DFT results

Ga6N3P2As (space group C222), Se substituting for P, 1 in 4 by HSE06 (remark: doubtful: it includes the strain energy of another functional's geometry) → ΔE_sub 0.85 eV
CoPt6Sn (space group P4/mmm), neutral Co-on-Sn antisite defect, 32-atom cell by r2SCAN+rVV10 → D(E) averaged from about 0.4 eV below to about 0.4 eV above E_F 0.758 states/eV per atom, DOS spin polarization near E_F -3.07 %, maximum spin magnetic moment on a single atom 2.415 μB
SrCaCu2P2 (space group P-3m1), neutral missing Cu atom, 24-atom cell, from the pure elements by PET-OMat-S (machine-learned potential) → E_f 0.65 eV
TaS2 (tantalum disulfide) (space group R-3m), Sc substitutional on Ta, 25% Sc by r2SCAN+D3(BJ) → lattice parameter a 3.453 Å, c 17.90 Å, average distance from the dopant site to its 6 nearest neighbors 2.524 Å, per-atom volume change ΔV/V_0 4.012 %
cinnabar-type cadmium telluride, Hg substitutional on Cd, 1 in 12 by AM05 (remark: doubtful: it includes the strain energy of another functional's geometry) → ΔE_sub 0.46 eV
TiSnS4 (space group Pnc2) by GAM → D(E) averaged from about 0.4 eV below to about 0.4 eV above E_F 0.194 states/eV per atom
wurtzite indium arsenide, Cu substitutional on In, 1 in 18 by PET-OMat-S (machine-learned potential) → ΔE_sub 1.42 eV
InGaAl10Sb2As10 (space group Fmm2) by HSE06 (remark: doubtful: it includes the strain energy of another functional's geometry) → alloy formation enthalpy from the Pmm2 parent compounds InAl5SbAs5 and GaAl5SbAs5 0.565 meV per atom